DFT results

MACE-MPA-0 (machine-learned potential) run on MgSnO3 [R-3, No. 148], R-3 chemical order, 38% hetero-pairs finished: energy per atom referenced to the R-3-ordered phase with 25% unlike pairs = 63.44 meV/atom